crystal, space group, theory, result
hexagonal LiAlSi, P6_3mc, PBEsol, formation enthalpy -0.2 eV/atom
CsAu3, R-3m, PBEsol, atomic volume 30 Å³/atom